DFT results

When Hf5Ge3N (P63/mcm) is calculated with r2SCAN, the ρ_calc is 12.44 g/cm³, the energy relative to the most stable decomposition products is -44 meV/atom, the cohesive energy (E_coh) is 6.42 eV/atom and the DOS at EF is 0.32 per eV per atom.
We ran r2SCAN on RbC6 (P63/mmc) and found that its ρ_calc is 2.90 g/cm³, its energy relative to the most stable decomposition products is 10 meV/atom, its cohesive energy (E_coh) is 6.68 eV/atom and its DOS at EF is 0.23 per eV per atom.
When Ni3Bi2Se2 (C2/m) is calculated with r2SCAN+rVV10, the ρ_calc is 9.34 g/cm³, the energy relative to the most stable decomposition products is -13 meV/atom, the cohesive energy (E_coh) is 3.85 eV/atom and the DOS at EF is 0.31 per eV per atom. Experiment gives it a density of 9.21 g/cm³ (Bi2Ni3S2 type (parkerite), single crystal, X-ray density, X-ray diffraction).
We ran r2SCAN on h-YInO3 and found that its ρ_calc is 5.97 g/cm³, its energy relative to the most stable decomposition products is 4 meV/atom and its cohesive energy (E_coh) is 5.87 eV/atom.
We ran r2SCAN+U on HgFe2O4 (Fd-3m) and found that its ρ_calc is 7.31 g/cm³ and its energy relative to the most stable decomposition products is 64 meV/atom.
We ran r2SCAN on BaGeWO6 (P312) and found that its ρ_calc is 6.21 g/cm³, its energy relative to the most stable decomposition products is 82 meV/atom and its cohesive energy (E_coh) is 5.88 eV/atom.
When V8O (P42/mnm) is calculated with r2SCAN, the ρ_calc is 6.31 g/cm³, the energy relative to the most stable decomposition products is -32 meV/atom, the cohesive energy (E_coh) is 4.99 eV/atom and the DOS at EF is 0.80 per eV per atom.
We ran r2SCAN+rVV10 on RbCaIBr2 (P4mm) and found that its ρ_calc is 3.48 g/cm³, its energy relative to the most stable decomposition products is 46 meV/atom and its cohesive energy (E_coh) is 3.53 eV/atom.
When RbPd4S2 (Cmmm) is calculated with r2SCAN, the ρ_calc is 6.89 g/cm³, the energy relative to the most stable decomposition products is 36 meV/atom, the cohesive energy (E_coh) is 3.81 eV/atom and the DOS at EF is 0.83 per eV per atom.
When In2GeS (I-42d) is calculated with r2SCAN+rVV10, the ρ_calc is 5.06 g/cm³, the energy relative to the most stable decomposition products is 32 meV/atom and the cohesive energy (E_coh) is 3.42 eV/atom.
When KO3 (I4/mcm) is calculated with r2SCAN+U, the ρ_calc is 2.21 g/cm³ and the energy relative to the most stable decomposition products is 3 meV/atom.
When T2-V5SiB2 is calculated with r2SCAN, the ρ_calc is 5.71 g/cm³, the energy relative to the most stable decomposition products is -41 meV/atom, the cohesive energy (E_coh) is 5.81 eV/atom and the DOS at EF is 0.42 per eV per atom.
We ran r2SCAN on NaLi2Pb3 (P6/mmm) and found that its ρ_calc is 6.59 g/cm³, its energy relative to the most stable decomposition products is 102 meV/atom, its cohesive energy (E_coh) is 2.32 eV/atom and its DOS at EF is 0.40 per eV per atom.
When TaNb2C3 (C2/m) is calculated with r2SCAN, the ρ_calc is 9.95 g/cm³, the energy relative to the most stable decomposition products is 13 meV/atom, the cohesive energy (E_coh) is 7.94 eV/atom and the DOS at EF is 0.31 per eV per atom.
We ran r2SCAN on ScHfSn (P4/nmm) and found that its ρ_calc is 8.13 g/cm³, its energy relative to the most stable decomposition products is 6 meV/atom, its cohesive energy (E_coh) is 5.11 eV/atom and its DOS at EF is 0.52 per eV per atom.
When Ho5Tl4 (P63/mcm) is calculated with r2SCAN+rVV10, the ρ_calc is 11.31 g/cm³, the energy relative to the most stable decomposition products is 7 meV/atom and the DOS at EF is 0.67 per eV per atom.
When La3AlSi2 (Cmcm) is calculated with r2SCAN+rVV10, the ρ_calc is 5.17 g/cm³, the energy relative to the most stable decomposition products is 2 meV/atom, the cohesive energy (E_coh) is 5.07 eV/atom and the DOS at EF is 0.39 per eV per atom.
We ran r2SCAN on C15 GdNi2 and found that its ρ_calc is 10.00 g/cm³, its energy relative to the most stable decomposition products is -3 meV/atom, its cohesive energy (E_coh) is 4.78 eV/atom and its DOS at EF is 0.38 per eV per atom.
We ran r2SCAN+rVV10 on Ga2GeO5 (P-1) and found that its ρ_calc is 5.80 g/cm³, its energy relative to the most stable decomposition products is 18 meV/atom and its cohesive energy (E_coh) is 5.08 eV/atom. In experiments on Ga2GeO5 (Pnnm), the density is 4.98 g/cm³.
We ran r2SCAN+rVV10 on Sr2AlSbO6 (Fm-3m) and found that its ρ_calc is 5.99 g/cm³, its energy relative to the most stable decomposition products is -53 meV/atom and its cohesive energy (E_coh) is 5.62 eV/atom.
When NaZn(SO4)F (C2/c) is calculated with r2SCAN+rVV10, the ρ_calc is 3.73 g/cm³, the energy relative to the most stable decomposition products is -16 meV/atom and the cohesive energy (E_coh) is 4.24 eV/atom.
We ran r2SCAN on Hf2TiN2 (R3m) and found that its ρ_calc is 11.05 g/cm³, its cohesive energy (E_coh) is 6.99 eV/atom and its DOS at EF is 0.276 per eV per atom.
We ran r2SCAN on Fe7Ge (Fm-3m) and found that its ρ_calc is 7.90 g/cm³, its energy relative to the most stable decomposition products is 79 meV/atom, its cohesive energy (E_coh) is 4.54 eV/atom and its DOS at EF is 0.64 per eV per atom.
We ran r2SCAN on Mg7Ag2 (C2/m) and found that its ρ_calc is 3.57 g/cm³, its energy relative to the most stable decomposition products is 51 meV/atom, its cohesive energy (E_coh) is 2.04 eV/atom and its DOS at EF is 0.26 per eV per atom.